{"formula": "ZnCa2O2Cl2", "sg": "I4/mmm, no. 139", "xc": "PBEsol+D3", "electron effective mass m* [m₀]": 0.74}
{"formula": "LaSi2TaO8", "sg": "I-4", "xc": "PBE", "remark": "doubtful", "electron effective mass m* [m₀]": 3.30}
{"formula": "RuCo2Si6", "sg": "P-3m1, no. 164", "xc": "LDA", "mass per unit volume [g cm⁻³]": 5.481, "nearest-neighbor distance averaged over all atoms [Å]": 2.277, "cell length a [Å]": 3.757, "unit cell dimension c [Å]": 9.605, "avg. NN distance at the Ru site (8 neighbors) [Å]": 2.438}
{"formula": "fcc In", "xc": "PBE", "incompressibility [GPa]": 35, "expt.": "In (I4/mmm): bulk modulus 41.1 GPa (300 K)"}